Simulation summary

Crystal, Space group, Case, Theory, Result
ordered Sn₀.₅Ge₀.₅Se, "P2₁/m, no. 11", "nanosheet, 2 layers", LDA, electron affinity 4.27 eV
In3GaSbP3, R3m, -, PET-OMat-S (machine-learned potential), shear modulus (Hill average) 29.04 GPa; Young's modulus (Hill average) 73.82 GPa; highest zone-centre vibration of the computed cell 295.1 cm⁻¹; energy of mixing from In4SbP3 and Ga4SbP3 in the P-43m structure 11.43 meV/atom; Poisson's ratio (Hill average) 0.271; Vickers hardness (empirical estimate) 4.385 GPa
Co₃Fe₂, "I4/mmm, no. 139", "(001)-oriented surface, 7.1 Å film", PBE, spin polarisation near the Fermi level -53.29 %; largest spin moment on one atom 2.606 μB
In2GaAlO6, R-3, -, PBEsol, calculated band gap 1.94 eV